Simulation summary

* amorphous InGaZnO4 (cooled at 3 K/ps), O atom (neighbours Ga at 1.85 Å (which has 4 O), Ga at 1.88 Å (5 O), Zn at 1.94 Å (4 O)), defect-free, quenched sample 1: r2SCAN ΔSCF (remark: not checked against measurements; a learned potential made the glass) O 1s binding energy relative to the average for oxygen in the defect-free film 0.53 eV